compound & symmetry & method & remark & result & observed \\
\hline
TiNb₄Sn & Cmmm, No. 65 & r²SCAN & - & occupation n_5p per Sn atom 3.0; occupied Sn 5p band center relative to the Fermi level -3.21 eV & - \\
KPrSiSe₄ & P2₁, No. 4 & r2SCAN+rVV10 & 4f levels left out & hull distance 0.0 meV per atom; D_calc 4.36 g/cm^3 & KPrSiSe4 (monoclinic): density = 4.357 g/cm³ (single crystal, calculated from X-ray cell) \\
LiMn3Se2S4 & P-3m1 & r2SCAN+rVV10 & - & net spin moment 1.0 μB/atom & - \\
RuRh₆Zn & P4/mmm, No. 123 & r²SCAN & - & L* value 91; CIE a* 1; b* value 3; colour coordinate C* (CIELAB) 3 & - \\